DFT results

According to LDA, MgSiSb₂ (No. 160) has a DOS within ~0.2 eV of EF of 0.355 states/eV per atom and an avg. Fermi velocity vF of 3.747 10⁵ m/s. According to PBEsol, Ta4AlSiC2 (Pm) (at 20 GPa) has an average volume per atom of 12.7 Å³/atom.